DFT results

formula  system  functional  remark  result
(101) surface of α-cristobalite SiO₂ with a single-silanol density of 4.9 nm⁻²  C atom (in C7H5O2Ru; bonded to O and Ru; one of 2 alike) of the adsorbed product of the step O-H* + RuCpEt(CO)2 → O-Ru(C5H5)(CO)2* + C2H6, adsorbate coverage of 0.61 per nm²  r²SCAN on r²SCAN+rVV10 geometries  the product may have lower forms  ground-state partial charge on C from Bader analysis 1.00 e; Bader atomic charge q(C) in the core-hole final state, hole charge counted 0.43 e; adsorbate Bader electron gain in the core-hole state (overstates charge transfer) 0.16; initial-state C 1s CLS range over like atoms (max − min) 0.20 eV
β-Si3N4(0001) with 6.0 F and 6.0 NH per nm²  C atom (in CH3; bonded to 3 H, and to Si of the surface) of reacted AlMe2(OiPr) (split into C4H10AlFO (with F from the slab, on F) and CH3 (on Si)), adsorbate coverage of 0.67 per nm²  r²SCAN on r²SCAN+rVV10 geometries  other products may be lower  ground-state partial charge on C from Bader analysis -0.80 e; Bader atomic charge q(C) in the core-hole final state, hole charge counted -1.43 e; adsorbate Bader electron gain in the core-hole state (overstates charge transfer) 0.22
bare CoSi2(111), ending in a Si-Co-Si trilayer  C atom (bonded to 3 H and Pt; 5.5 Å above the adsorbate-free surface's top heavy atom; one of 2 alike) of intact adsorbed Pt(MeCp)Me3, coverage 0.91 per nm²  r²SCAN on r²SCAN+rVV10 geometries  -  ground-state partial charge on C from Bader analysis -0.10 e; initial-state C 1s CLS range over like atoms (max − min) 0.07 eV
OH-terminated amorphous HfO₂ (6.7 OH nm⁻²)  C atom (bonded to 3 H and C) of intact adsorbed acetic acid, adsorbate coverage of 0.84 per nm²  r²SCAN on r²SCAN+rVV10 geometries  one small patch, and a learned potential made the glass  ground-state partial charge on C from Bader analysis 0.07 e; Bader atomic charge q(C) in the core-hole final state, hole charge counted -1.11 e; adsorbate Bader electron gain in the core-hole state (overstates charge transfer) 0.11
Ru(0001), with a full layer of H in fcc hollows  C atom (bonded to 2 H, N and C) of intact adsorbed BuNH2, coverage 0.99 per nm²  r²SCAN on r²SCAN+rVV10 geometries  -  ground-state partial charge on C from Bader analysis 0.35 e
OH-terminated amorphous Al₂O₃ (7.2 OH nm⁻²)  C atom (in a molecule with no bond to the surface; bonded to 2 O and C) of intact adsorbed CF3COOH, adsorbate coverage of 0.90 per nm²  r²SCAN on r²SCAN+rVV10 geometries  one small patch, and a learned potential made the glass; the surface is metastable, as it has a lower form; at best metastable, as a reacted form is lower  ground-state partial charge on C from Bader analysis 1.80 e
pristine NiAl (110) facet  C atom (bonded to 2 F, and to Ni of the surface) of intact adsorbed CF2, adsorbate coverage of 1.08 per nm²  r²SCAN on r²SCAN+rVV10 geometries  at best metastable, as a reacted form is lower  ground-state partial charge on C from Bader analysis 1.11 e; Bader atomic charge q(C) in the core-hole final state, hole charge counted 0.36 e; adsorbate Bader electron gain in the core-hole state (overstates charge transfer) 1.20
bare, unpassivated NiSi(010) (space group No. 62, Pnma setting, b shortest)  C atom (bonded to O and 2 C, and to Si of the surface) of intact adsorbed acetone, adsorbate coverage of 0.89 per nm²  r²SCAN on r²SCAN+rVV10 geometries  the thin slab distorts; the surface is metastable, as it has a lower form  ground-state partial charge on C from Bader analysis -0.07 e; Bader atomic charge q(C) in the core-hole final state, hole charge counted -0.77 e; adsorbate Bader electron gain in the core-hole state (overstates charge transfer) 0.50
single C atom inserted into amorphous Ta₂N  in one cell, at the highest saddle of the easiest endless path, with nearby atoms Ta 1.99, Ta 2.12, Ta 2.21, Ta 2.30, Ta 2.31 Å away  r²SCAN  a learned potential made the glass  Bader atomic charge q(C) -1.67 e; approx. partial volume V_C 10.8 Å^3; maximum atomic displacement in the host (occurring for N) 1.78 angstrom
uncovered (111) face of iridium  C atom (bonded to 3 H and C; C-C 1.53 Å) of intact adsorbed AlEt3, adsorbate coverage of 0.98 per nm²  r²SCAN on r²SCAN+rVV10 geometries  partly dissociated, with a bond stretched by over 18%  ground-state partial charge on C from Bader analysis 0.07 e; Bader atomic charge q(C) in the core-hole final state, hole charge counted -1.09 e; adsorbate Bader electron gain in the core-hole state (overstates charge transfer) 0.42
AlN(10-10), with one NH2 on each top Al and one H on each top N  C atom (in C2H7AlN; bonded to 2 H, C and Al) of the adsorbed product of the step N-AlEt2* + NH3 → N-AlEt(NH2)* + C2H6 (earlier: AlEt3 monomer binds at N-H and loses Et as C2H6), coverage 1.08 per nm²  r²SCAN on r²SCAN+rVV10 geometries  the product may have lower forms  ground-state partial charge on C from Bader analysis -0.55 e; Bader atomic charge q(C) in the core-hole final state, hole charge counted -1.29 e; adsorbate Bader electron gain in the core-hole state (overstates charge transfer) 0.15
gaseous bis(acetylacetonato)palladium (Pd(acac)2)  C atom (bonded to H and 2 C; one of 2 alike), isolated molecule  r²SCAN on r²SCAN+rVV10 geometries  -  ground-state partial charge on C from Bader analysis 0.03 e; Bader atomic charge q(C) in the core-hole final state, hole charge counted -1.26 e